fluorine-terminated m-ZrO$_{2}$($\bar{1}$11) with a F surface density of 18.0 nm⁻², reaction Zr* + 4 F* + 3 HNMe2(g) → Zr vacancy + ZrF(NMe2)3(g) + 3 HF(g) at a top Zr atom (originally bonded to 6 F; already out on the surface, 6.4 Å from its lattice site), in a rebuilt form of the surface, 1.33 nm² cell by rev-vdW-DF2//r²SCAN+rVV10 (remark: r2SCAN+rVV10 missed its lab check on which materials etch; the last uptake includes an O atom's return to its site; the surface has many rebuilt forms, and lower ones may exist; the surface is metastable, as it has a lower form) => energy of the overall reaction per atom removed 5.41 eV